DFT results

Q: What does r2SCAN+rVV10 give for one He atom in Si2N2O glass (at one cell's lowest site, centred 2.48 Å from the nearest atom of the undisturbed glass, closest contact He to O 2.50 Å, at rest) (remark: a learned potential made the glass)?
A: The rigid-host harmonic ω_max of the guest is 330 cm^-1, the 2nd highest harmonic frequency of the guest (host atoms fixed) is 240 cm^-1 and the 3rd highest harmonic frequency of the guest (host atoms fixed) is 100 cm^-1.